Simulation summary

formula  system  functional  remark  shortest cell edge in the pseudocubic setting [Å]  middle pseudocubic lattice parameter [Å]  pseudocubic long-axis length [Å]
monoclinic (P21/c) Hf0.5Zr0.5O2 with Y on 6.25% of the cation sites and Ta on 6.25% of the cation sites  clamped to the polar phase's (001) plane at +2% biaxial strain, in its own lowest orientation, one quasi-random Hf14Zr14Y2Ta2O64 cell  DFT (r2SCAN)  not checked against measurements  5.155  5.162  5.378
monoclinic P21/c Hf0.5Zr0.5O2 with 3.12% Si substitution on the cation sublattice and 1.56% uncompensated vacancies on the O sublattice  fully relaxed, single Zr16Hf15SiO63 SQS  DFT (r2SCAN)  not checked against measurements  5.115  5.177  5.323
HfO2:La,Nb (6.25 and 6.25 cat%, respectively) in the monoclinic P21/c phase  in-plane lattice fixed to the polar phase's (001) plane at +2% biaxial strain, most stable orientation of this phase, one Hf28La2Nb2O64 special quasirandom structure  DFT (PBEsol)  not checked against measurements  5.146  5.158  5.357
antipolar orthorhombic (Pbca) ZrO2 with Gd on 12.5% of the cation sites, Ce on 6.25% of the cation sites and compensating vacancies on 3.12% of the O sites  stress-free, one quasi-random Zr26Gd4Ce2O62 cell  DFT (r2SCAN)  not checked against measurements; the antipolar phase is strongly distorted  5.137  5.193  5.277
O-deficient, Ba-doped monoclinic ZrO2 (P21/c), 6.25% of cation sites holding Ba and 3.12% of O sites empty for charge neutrality  fully relaxed, single Zr30Ba2O62 SQS  hybrid DFT (HSE06)  not checked against measurements  5.142  5.267  5.335
monoclinic (P21/c) HfO2 with Al on 6.25% of the cation sites and compensating vacancies on 1.56% of the O sites  stress-free, one quasi-random Hf30Al2O63 cell  r2SCAN+rVV10  not checked against measurements  5.092  5.136  5.272
tetragonal (P42/nmc) ZrO2 with La on 6.25% of the cation sites and compensating vacancies on 1.56% of the O sites  clamped to the polar phase's (111) plane at -2% biaxial strain, in its own lowest orientation, one quasi-random Zr30La2O63 cell  r2SCAN+rVV10  not checked against measurements  5.108  5.114  5.229
antipolar orthorhombic (Pbca) ZrO2 with Si on 6.25% of the cation sites  clamped to the polar phase's (001) plane at +1% biaxial strain, in its own lowest orientation, one quasi-random Zr30Si2O64 cell  DFT (PBEsol)  not checked against measurements  4.951  5.089  5.343
tetragonal Hf0.5Zr0.5O2 (P42/nmc)  in-plane lattice fixed to the polar phase's (011) plane at 0% biaxial strain, most stable orientation of this phase, one Hf16Zr16O64 special quasirandom structure  DFT (LDA)  not checked against measurements  5.007  5.007  5.198
zinc-doped Hf0.5Zr0.5O2, antipolar orthorhombic phase (Pbca), 6.25% of cation sites doped, 3.12% of oxygen sites vacant as compensation  fully relaxed, single Hf15Zr15Zn2O62 SQS  DFT (r2SCAN)  not checked against measurements  5.019  5.098  5.234
P42/nmc-phase HfO2 whose cation sites are 6.25% Mn and whose O sites are 3.12% vacant, the vacancies compensating the dopant  fully relaxed, single Hf30Mn2O62 SQS  DFT (r2SCAN)  not checked against measurements; the tetragonal cell is distorted, and is tetragonal only on average  5.081  5.095  5.141
P42/nmc-phase HfO2 whose cation sites are 3.12% Mn and whose O sites are 1.56% vacant, the vacancies compensating the dopant  fully relaxed, single Hf31MnO63 SQS  DFT (LDA)  not checked against measurements  5.006  5.006  5.093